Computed values

TiTaAl6 in #65 | DFT-PBEsol | atomic volume: 15.6 Å³ per atom
Pb2SO5 in C2/m | DFT-HSE06 | calculated minimum vertical band gap: 4.477 eV
Al3V3N8 in P-6 | DFT-r2SCAN | formation energy from the elements: -1.06 eV per atom
A15 V3Sn | DFT (LDA) | density of states within about 0.2 eV of the Fermi energy: 1.543 states/eV per atom
ZrO2 in #141, using the TiO2 cell parameters | DFT (LDA) | calculated band gap E_g: 3.78 eV [measured: ZrO2 (phase not stated): band gap 5.8 eV (gate oxide)]
PbCdPF in P4/nmm, on the lattice of CaCdPF | rVV10 | single-crystal elastic constant C33: 97.02 GPa | single-crystal elastic constant C44: 35.30 GPa | Poisson's ratio (Voigt–Reuss–Hill average): 0.340 | longitudinal wave velocity of the polycrystalline aggregate: 3.992 km/s | polycrystalline transverse sound velocity: 1.964 km/s | θ_D^el: 246.8 K
PdPBr in P212121, -1.5% biaxial strain in the (100) plane | DFT-PBE | energy relative to the unstrained structure: 2.428 meV per atom | mean in-plane stress σ_∥ (positive = tensile): -1.192 GPa
In2GaAlP4 in #115, ε_biax = -1% in the (001) plane | GFN1-xTB (tight binding) | energy relative to the unstrained structure: 1.397 meV per atom | mean in-plane stress σ_∥ (positive = tensile): -0.927 GPa